First-principles data

crystal	space group	case	functional	remark	result	experiment
LuZnGaO4	P4122	-	hybrid DFT (HSE06)	-	theoretical band gap 4.3 eV	-
ZnBe3Se4	#8	-	DD-r2SCANH with spin-orbit coupling	-	theoretical band gap 3.8 eV	-
Na3Er2IrS6	#12	-	DFT (r2SCAN)	4f moments left out	magnetic moment 0.0 μ_B/atom	-
ordered Mg0.75Cd0.25In2S4	#10	-	r2SCAN+rVV10	-	mean atomic volume 22 Å3/atom	-
TaWB2	C2/m	(112) surface	DFT (r2SCAN)	on (112), next to Ta, at a higher saddle than the lowest, with the bond at 1.23 Å	r2SCAN transition-state energy for N2 dissociation 0.50 eV	-
TaAg6Al2	P4/nmm	(001) surface	the study of adsorption in HSE06+D4 (starting from r2SCAN's structures)	-	O adsorption energy (HSE06+D4) 1.38 eV	-
Na2LiCuAl4Si2	#139	-	DFT (r2SCAN)	-	magnetic moment 0.0 μ_B/atom	-
Cu2ZnSiTe4	#31	-	r2SCAN+rVV10	-	density ρ 5.80 g/cc; decomposition energy (negative if stable) 13 meV atom⁻¹; energy of cohesion 3.30 eV per atom	Cu2ZnSiTe4 (stannite, I-42m): density = 5.77 g/cm³ (300 K, X-ray)
Mg2SiSe4	#82	-	hybrid DFT (HSE06)	-	theoretical band gap 3.2 eV	-
Hf2Zr6N	P-3m1	-	DFT (r2SCAN)	-	mean atomic volume 21 Å3/atom	-
(110) half-Heusler ZrPtSn surface	-	-	DFT (r2SCAN)	on (110), with the saddle 0.55 eV below the gas	H2 dissociation barrier starting from the gas-phase molecule at the r2SCAN level 0 eV	-
MgTaIrZn	F-43m	-	DFT (r2SCAN)	-	modulus of rigidity (G) 65.1 GPa; Young's modulus 174 GPa	-
Li4Ca3Si2N6	#2	-	r2SCAN+U ΔSCF, scaled to measurement	-	est. first 4f-to-5d transition energy of Ce(III) in absorption 1.61 eV	-
Sc8V7O28(NO4)	I-42m	-	hybrid DFT (HSE06)	-	mean atomic volume 11 Å3/atom	-
(110) Co4Ga3Ge surface	#229	slab: large	RPBE	-	energy of hydrogen adsorption with the revised Perdew–Burke–Ernzerhof (RPBE) functional -0.22 eV; energy of chlorine adsorption with the revised Perdew–Burke–Ernzerhof (RPBE) functional -0.58 eV; difference in energy of adsorption (H minus Cl) at the GGA-RPBE level 0.36 eV	-
RbK2PrV2O8	P-3m1	-	hybrid DFT (HSE06)	4f levels left out	theoretical band gap 5.0 eV	-
(0001) WNi6Sn surface	#164	slab: large	DFT (r2SCAN)	-	meta-GGA (r2SCAN) adsorption energy for *H -0.55 eV; meta-GGA (r2SCAN) adsorption energy for *Cl -1.06 eV; r2SCAN adsorption energy of H relative to that of Cl 0.51 eV	-
TiNb3Al8	#123	-	DFT (r2SCAN)	-	ΔE_f -0.4 eV per atom	-
Y23AgAl8O48	#6	gap: HSE06, wavelength: 589, thickness: 500	r2SCAN with independent particles and HSE06's gap, at long wavelengths	-	static refractive index in the independent-particle approximation 1.89; long-wavelength birefringence in the independent-particle approximation 0.067	-
ordered Hg0.5Zn0.5InGaSnAsP3	#1	-	r2SCAN+rVV10	-	magnetic moment 0.0 μ_B/atom	-
Cu2Ga2SeS3	C2	-	the study of doping limits (r2SCAN, against HSE06's band edges)	-	E_C − E_F at the n-type doping limit 0.63 eV; VBM-referenced Fermi energy at the hole-doping limit -0.27 eV	-
Fe3Pt5Al	#5	-	DFT (r2SCAN)	-	mean atomic volume 14 Å3/atom	-
(11-23) Mg2SnI6 surface	#162	-	r2SCAN+rVV10	-	E_surf 0.2 J m⁻²	-
Ta3Ga2C2	R-3m	-	DFT (r2SCAN)	-	mean atomic volume 14 Å3/atom	-